Calculated properties

At the r2SCAN+U level, CsCuCrF6 in Imma shows a ΔEf of -2.7 eV/atom. At the r2SCAN meta-GGA level, NbSc2Ba3O9 in P-3m1, trigonal shows a ΔEf of -3.3 eV/atom. At the r2SCAN meta-GGA level, YSc2ZnC in P4/mmm shows a ΔEf of -0.5 eV/atom. At the r2SCAN meta-GGA level, MgLi2N2H2 in Pbcn, orthorhombic shows a ΔEf of -0.7 eV/atom. At the r2SCAN meta-GGA level, Mo2Ti4Si3C3 in C2/c, monoclinic shows a ΔEf of -0.7 eV/atom. At the r2SCAN+rVV10 level, Rb3InBr4 in I4/mmm shows a ΔEf of -1.7 eV/atom. At the r2SCAN+rVV10 level, C21H34O4SSi in P1 shows a ΔEf of -0.2 eV/atom. According to r2SCAN+rVV10, PaTlK2S4 in P2/m, monoclinic has a ΔEf of -1.5 eV/atom.